Computed values

Within rev-vdW-DF2, the H2O adsorption complex on clean Re(0001) (not dissociated, surface concentration 0.95E14 cm-2) is found to have a d_min(O_ads-Re_surf) of 2.34 Å.